We ran RPBE//rev-vdW-DF2 on BCl2 adsorbed on Ir(111) (remark: the same calculation in rev-vdW-DF2 missed its lab check) and found that its E$_{form}$ (ref. HCl(g), BH$_3$(g), H$_2$(g)) is -2.19 eV.
When C on O's site next to C on Si's site in α-quartz SiO2 [P3221] (charge -1, spin 1/2, about C1 symmetry, nucleus: O with 1 C at 1.42 Å and 1 Si at 1.61 Å, 2.41 Å from the atom with the most spin) is calculated with r²SCAN on HSE06 geometries (remark: this charge is never the stable one), the ¹⁷O quadrupolar coupling constant C$_Q$ is -9.76 MHz and the N↑ − N↓ in the atom's Voronoi cell is 0.019 electrons.